Computed values

When NaIn3P2Te2 (P-4m2) (-3% biaxial strain in the (001) plane) is calculated with HSE06, the strain along the (001) plane normal is 2.816 %.

When Be₂SnSiP₄ (I4̄, no. 82) (+2% isotropic strain within the (001) plane) is calculated with r²SCAN, the strain along the (001) plane normal is -1.524 %.